DFT results

compound, symmetry, case, theory, remark, result
monoclinic hafnium(IV) oxide, P21/c, "substitutional As impurity at the Hf site, total magnetic moment 1 μB for q = 0 and 0 μB for q = -1", HSE06 hybrid DFT, one charge is never the lowest (negative U); the host also self-traps holes; such values missed their lab check, "PL FWHM (0 K, hole capture, initial charge -1) 0.49 eV"
beta-trisilicon tetranitride, -, "substitutional Mn impurity at the Si site, total magnetic moment 4 μB for q = -1 and 5 μB for q = -2", HSE06 hybrid DFT, such values missed their lab check, "0 K emission peak width (FWHM) for capture of a CBM electron by the -1 charge state 0.63 eV; PL FWHM (0 K, hole capture, initial charge -2) 0.60 eV"
4H-carborundum, P63mc, "pair made of a H interstitial defect and a H interstitial defect, total magnetic moment 1 μB for q = -1 and 0 μB for q = -2", HISS, one charge is never the lowest (negative U); the pair isn't bound at some charges; such values missed their lab check, "0 K emission peak width (FWHM) for capture of a CBM electron by the -1 charge state 0.61 eV; PL FWHM (0 K, hole capture, initial charge -2) 0.49 eV"
diamond cubic Si, Fd-3m, "Al on Si's site next to a vacancy of Si, net spin 1 μB at charge 0 and 2 μB at charge -1", DD-r2SCAN, the spin is unsure; such values missed their lab check, "0 K emission peak width (FWHM) for capture of a CBM electron by the 0 charge state 0.07 eV; PL FWHM (0 K, hole capture, initial charge -1) 0.04 eV"